DFT-PBEsol gives a neutral H vacancy in K2SiH6 [P-3m1] (54-atom cell) (remark: doubtful: the moment doesn't fit the electron count, so bands are partly filled on this k-mesh) a net spin moment of the cell of 0.889 μB and a largest spin moment on one atom of 0.041 μB.